Compound, Symmetry, Case, measured, Method, Result
Hg₈Mg₇S₈Se₈Tc, R3m, -, -, r²SCAN, largest atomic moment 3.33 μB; magnetisation 0.00 T; lead of parallel spins over the best other order -9 meV per magnetic atom
BaGeMgO₄ (0001) surface, P6₃, -, -, r²SCAN, surface energy 0.91 J/m²
La₁₀O₁₀Se₄Te, P3̄m1, -, -, r²SCAN, density 6.25 g/cm³; energy above competing phases 23 meV/atom; cohesive energy 6.56 eV/atom
CoS (cobalt(II) sulfide), F4̄3m, -, CoS (P63/mmc): formation enthalpy = -80.8 kJ/mol (298 K), GGA-PBEsol, formation energy -0.40 eV per atom
GaO₂Tl, R32, -, -, a fit to the RPA's screening (on r²SCAN's bands), inverse range of the screening 1.30 Å⁻¹
hexagonal gallium telluride, -, -, -, r²SCAN+rVV10, shear modulus 17 GPa; Young's modulus 42 GPa
In₂La₃Se₅ (010) surface, Cmmm, -, -, rev-vdW-DF2, surface energy 0.26 J/m²
Ba3Pt7Au8, Cmmm, -, -, r²SCAN, magnetic moment 0.00 μB per atom
Sr2Al4PoTe7, C2, -, -, r²SCAN+rVV10, density 4.91 g/cm³; energy above competing phases 15 meV/atom; cohesive energy 3.71 eV/atom
GeInSe, R3̄m, -, -, r²SCAN+rVV10, bulk modulus 35 GPa
pyrite-type CdSe2, Pa-3, -, -, r²SCAN+rVV10, volume 24.4 Å³ per atom
CsXe34I, P-6m2, (11-22) surface, -, r²SCAN+rVV10, surface energy 0.08 J/m²